{"compound": "Al₂SSe₂", "space_group": "#9", "system": "uniaxially strained by +1% along [001], zero transverse strain", "method": "GLLB-SC", "electron effective mass m* [m_e]": 0.28}